First-principles data

According to r²SCAN+rVV10, CuAlCOCl4 (P-1) has a highest phonon frequency of 2177 cm-1, a highest longitudinal phonon frequency at gamma of 2177 cm-1, a mean phonon frequency of 289 cm-1, a Debye temperature of the mean phonon frequency of 554 K, a widest phonon gap of 1599 cm-1 and a zero point energy of 53.7 meV/atom.
According to r²SCAN with spin–orbit coupling, p-type carriers in La1 O9 P3 (C2221) has a Seebeck coefficient at 300 K (doping 1e+18 per cm³) of 730 μV/K, a Seebeck coefficient at 300 K (doping 1e+19 per cm³) of 531 μV/K, a Seebeck coefficient at 300 K (doping 1e+20 per cm³) of 333 μV/K and a Seebeck coefficient at 300 K (doping 1e+21 per cm³) of 136 μV/K.
At the r²SCAN+rVV10 level, Ba2I3Br (C2/m) shows a rms displacement at 298 K (Ba, a) of 0.160 Å, a rms displacement at 298 K (Ba, b) of 0.146 Å, a rms displacement at 298 K (Ba, c) of 0.178 Å, a rms displacement at 298 K (I, a) of 0.169 Å, a rms displacement at 298 K (I, b) of 0.167 Å and a rms displacement at 298 K (I, c) of 0.171 Å.
According to r²SCAN+rVV10, SbSBr (Pnma) has an energy above hull of 0.0 meV/atom, a cohesive energy of 2.97 eV/atom, a density of 4.83 g/cm³ and a formation energy with spin-orbit coupling of -0.507 eV/atom. Experiment gives it a density of 4.94 g/cm³ (298 K, X-ray).